DFT results

Calculations on a boron–vacancy defect pair (B_Ga–Va_Ga) in zincblende gallium(III) arsenide (F-43m) (charge -1, spin 1, about Cs symmetry, nucleus: As with 1 B at 2.16 Å and 3 Ga at 2.49 Å, 3.56 Å from the atom with the most spin) with DD-PBE0 on HSE06 geometries (remark: the isotropic part lacks core polarization) yield a ⁷⁵As isotropic hyperfine coupling constant a_iso of 16.2 MHz and a ⁷⁵As anisotropic HFCC (A∥ − A_iso)/2 of 5.49 MHz.